{"compound": "TaW3S8", "space_group": "Pmm2", "method": "r2SCAN+D3(BJ)", "unit-cell parameter a [angstrom]": 3.210, "b-axis length [angstrom]": 12.25, "lattice constant c [angstrom]": 5.565}
{"compound": "beta-Sn3N4", "space_group": "P63/m", "system": "C substituting for N (site 2 of 2), 1 in 16", "method": "GGA-PBE", "unit-cell parameter a [angstrom]": 8.950, "lattice constant c [angstrom]": 3.485, "mean distance between the dopant and its 3 nearest neighbours [angstrom]": 2.120, "atomic volume change ΔΩ/Ω_0 [%]": 0.752}